Computed values

When Cr3Si-type Mo$_{3}$Al is calculated with DFT (PBE), the volume is 15.3 Å^3/atom.